Calculated properties

The Ga_Al defect (8-fold site) in Sc₃Co₂Al₄ (space group P6̄) (1 in every 12 substituted) was studied in r2SCAN, where its average DOS within approximately ±0.4 eV of the Fermi level equals 0.478 states/eV per atom, its spin polarisation in the vicinity of the Fermi level equals -6.27 %, its cell spin magnetic moment equals 1.579 μ_B and its max. atomic spin moment ms equals 0.751 μ_B.
The Ga_Si defect in Sc₃CuZn₃Si₂ (space group P31m) (1 in every 6 substituted) was studied in r2SCAN+rVV10+SOC, where its average DOS within approximately ±0.4 eV of the Fermi level equals 0.295 states/eV per atom.
The Pt_Cu defect in Sc₄ZrCu (space group P4/mmm) (1 in every 4 substituted) was studied in PBEsol, where its average DOS within approximately ±0.4 eV of the Fermi level equals 1.336 states/eV per atom.
Within r2SCAN+rVV10, the Ga_Pt defect (site 3 of 5) in Pt₇Cu₅ (space group C2) (1 in every 21 substituted) is found to have an average DOS within approximately ±0.4 eV of the Fermi level of 0.782 states/eV per atom.
Mn₅Fe₇Co₂Ge₂ (space group Pm) was studied in HISS, where its average DOS within approximately ±0.4 eV of the Fermi level equals 0.207 states/eV per atom, its spin polarisation in the vicinity of the Fermi level equals 1.26 % and its max. atomic spin moment ms equals 3.988 μ_B.
Within PBEsol, the Vac_Ti⁰ defect (12-fold site) in Ti₅V₈ (space group R3̄m) (52-atom supercell) is found to have an average DOS within approximately ±0.4 eV of the Fermi level of 1.623 states/eV per atom.
RhCo₅Ni₂ (space group Pmmn) was studied in HSE06, where its average DOS within approximately ±0.4 eV of the Fermi level equals 0.349 states/eV per atom, its spin polarisation in the vicinity of the Fermi level equals -42.69 % and its max. atomic spin moment ms equals 2.164 μ_B.
The Pd_Ge⁰ defect in Pd₄Ge (space group Cmmm) (30-atom supercell) was studied in r2SCAN, where its average DOS within approximately ±0.4 eV of the Fermi level equals 0.600 states/eV per atom.
Within HSE06, the V_Pt⁰ defect in Sc₂IrPt (space group Cmmm) (32-atom supercell) is found to have an average DOS within approximately ±0.4 eV of the Fermi level of 0.337 states/eV per atom.
Within HSE06, Ba₂Mg₄In₃Ga (space group P4̄m2) is found to have an average DOS within approximately ±0.4 eV of the Fermi level of 0.531 states/eV per atom.
Co₄Cu₅AgAl₄ (space group P1̄) was studied in PBEsol, where its average DOS within approximately ±0.4 eV of the Fermi level equals 0.712 states/eV per atom.
The In_Ge defect (site 2 of 2) in Ge₂Si₅C₅Sn₂ (space group R3m) (1 in every 6 substituted) was studied in r2SCAN+rVV10, where its average DOS within approximately ±0.4 eV of the Fermi level equals 0.154 states/eV per atom.